Simulation summary

compound; space group; system; theory; remark; result
CrCo2Ge; P4/mmm; -; PBEsol+DMFT; -; "max. long-lived d moment (PM state) 2.906 Bohr magnetons; maximum instantaneous local moment of a d shell 3.288 Bohr magnetons"
tetragonal Ba₂Y₂Ge₂O; I4/mmm; -; DFT-r2SCAN; -; "a 4.700 angstrom; cell parameter along the c axis 17.47 angstrom; density ρ 5.282 g/cm3; ⟨d_NN⟩ 2.763 angstrom"
tetragonal Ga₄AlP₅; I4̄m2; at 1.5 GPa; DFT-PBEsol; -; calculated energy gap 1.41 eV
monoclinic TiMo₃Ge₈; Pm; -; MS-B86bl; doubtful: it includes the strain energy of another functional's geometry; formation energy per atom -0.25 eV/atom
tetragonal Cs₂GeClBr₅; I4mm; -; PET-OMat-S (machine-learned potential); -; K_0 8 GPa
tetragonal IrCoAl₂; P4/mmm; -; DFT-PBEsol; -; formation energy per atom -0.79 eV/atom
CsMnVF6; P-31m; -; SevenNet-0 (machine-learned potential); -; "Voigt–Reuss–Hill shear modulus 11.97 GPa; Young's modulus E in the Hill approximation 31.63 GPa; highest zone-center phonon frequency of the computed cell 421.4 cm-1; energy relative to the P312 ordering 59.73 meV/atom; ν_VRH 0.321; polycrystalline P-wave velocity 3.769 km/s"
rhombohedral Sc₂NiGaO₆; R3; -; HSE12s; -; total magnetic moment per atom 0.10 μ_B/atom